thiospinel MgCr₂S₄; r2SCAN; ΔE_f -1.25 eV per atom
Mg₃CdS₄ (P4̄3m), Ag substitutional on Mg; the study of a defect (r2SCAN, against HSE06's band edges, with one trapped carrier's self-interaction removed); E_form (mid-gap Fermi level, growth conditions favoring the defect) 0.57 eV
L21 Fe₂CrAl, (110)-oriented surface, slab: large; learned potential, on a structure that it relaxed and DFT didn't; nitrogen adsorption energy predicted by a machine-learning interatomic potential on a structure optimised by the potential rather than by DFT -1.45 eV; oxygen adsorption energy predicted by a machine-learning interatomic potential on a structure optimised by the potential rather than by DFT -1.18 eV; nitrogen adsorption energy minus oxygen adsorption energy from a machine-learning force field (MLFF), on an MLFF-optimised structure not optimised by DFT -0.274 eV
GaTe (I4/mmm); the RPA on two polymorphs (on r2SCAN's orbitals); RPA energy relative to the other polymorph 231 meV/atom
MnNi₇ (Fm3̄m); r2SCAN; rigidity modulus 102 GPa; modulus of elasticity in tension 263 GPa
TiVN (P4/nmm); r2SCAN; 300 K resistivity of 8-nm-wide square nanowires calculated with the r²SCAN functional 24.3 μΩ·cm
In₆MoO₁₂ (R3̄); a fit to the RPA's screening (on r2SCAN's bands); range-separation parameter of the model dielectric function 1.39 Å⁻¹
Ti3Ag2 (I4/mmm); r2SCAN; bulk modulus B_0 112 GPa
Sr₆CaZr(BO₃)₆ (R3̄), (32̄1̄2)-oriented surface; G₀W₀@r2SCAN, with the vacuum from r2SCAN (remark: about 1.8 eV less on a face of like energy); E_vac − E_CBM (G_0W_0) 0.52 eV; ionisation energy of the most stable surface (G₀W₀) 7.93 eV
tetragonal CsPb2Cl5 (I4/mcm); r2SCAN+rVV10; rigidity modulus 12 GPa; modulus of elasticity in tension 31 GPa
Ag₂Al₂Te₃S (C2); HSE06; computed smallest direct gap 2.16 eV
Hf(CN₂)₂ (Pbcn), Sc substitutional on Hf; the study of a defect (r2SCAN, against HSE06's band edges, with one trapped carrier's self-interaction removed); E_form (mid-gap Fermi level, growth conditions favoring the defect) 0.79 eV
Co2MnSb (P4/mmm); r2SCAN; bulk modulus B_0 172 GPa
Ta8Rh (I4/mmm); r2SCAN; ΔE_f -0.17 eV per atom
MgCdZn₂Te₄ (I4̄); r2SCAN+rVV10; computed band gap 1.87 eV
Ag₂Bi₄Te₇ (R3̄m); r2SCAN+rVV10; ΔE_f -0.19 eV per atom